Computed values

Within r²SCAN+rVV10, LiSbF4 (space group P21/c) is found to have a crystallographic density Dx of 3.94 g/cm3, a formation energy with respect to competing phases of 28 meV atom⁻¹ and an atomization energy per atom of 4.02 eV/atom.

Within r²SCAN+U, BaMnGaF7 (space group C2/c) is found to have a crystallographic density Dx of 4.92 g/cm3 and a formation energy with respect to competing phases of -4 meV atom⁻¹.

trigonal SmCrTeO₆ (space group P-31c) was studied in r²SCAN+U+rVV10, where its crystallographic density Dx equals 6.22 g/cm3 and its formation energy with respect to competing phases equals -8 meV atom⁻¹.

orthorhombic CaTi₄N₆ (space group Cmcm) was studied in r2SCAN meta-GGA, where its crystallographic density Dx equals 4.49 g/cm3, its formation energy with respect to competing phases equals -1 meV atom⁻¹ and its atomization energy per atom equals 6.19 eV/atom.

Within DFT (PBEsol), Hf2NbC2 (space group C2/c) is found to have a crystallographic density Dx of 11.19 g/cm3, a formation energy with respect to competing phases of 60 meV atom⁻¹ and a total density of states (TDOS) at EF of 0.39 per eV per atom.

Within r²SCANh, tetragonal HfBe₈Sn₇As₁₆ (space group I-4) is found to have a crystallographic density Dx of 5.35 g/cm3 and a formation energy with respect to competing phases of 42 meV atom⁻¹.

Within r²SCAN+rVV10, cubic Zr₃Sb (space group Pm-3n) is found to have a crystallographic density Dx of 7.51 g/cm3, an atomization energy per atom of 5.68 eV/atom and a total density of states (TDOS) at EF of 1.28 per eV per atom.

triclinic K₂ZnGeH(SH)S₃ (space group P-1) was studied in r2SCAN meta-GGA, where its crystallographic density Dx equals 2.58 g/cm3, its formation energy with respect to competing phases equals 23 meV atom⁻¹ and its atomization energy per atom equals 3.19 eV/atom.